DFT results

We ran DFT-r2SCAN on BaSr2Al2MoO9 (P-3m1) and found that its formation energy per atom is -3.03 eV per atom.